Simulation summary

rocksalt MgO with 2 Mg replaced by Be in a supercell of 16 formula units, SG Cm, 1 SQS, stress = 0, pseudocubic a ≤ b ≤ c / LDA (remark: the same calculation in r2SCAN+rVV10 missed its lab check) / fraction of the a-axis ionic permittivity due to the soft mode: 0.14 / soft-mode fraction of the ionic dielectric tensor component ε_ion,bb: 0.14 / relative weight of the soft mode in the phonon part of the permittivity (E ∥ c): 0.13
Ge(001)-(2×1)-H surface, reaction GeH3SiH3(g) + H* → SiH3* + GeH4(g) (exchange with a surface group; the molecule's Si atom gives one of its own H atoms to the leaving group, and takes the surface's) at a surface Ge atom, in-plane supercell area 2.56 nm² / r²SCAN+rVV10 (remark: not checked against measurements; a higher saddle may lie on the way; a lower path may exist) / barrier height referenced to the adsorbed state: 2.48 eV / transition state energy with respect to the isolated reactants: 2.10 eV / reverse activation barrier measured from the adsorbed final state: 2.56 eV / maximum uphill energy along the full pathway through desorption, from any state to any later one: 2.48 eV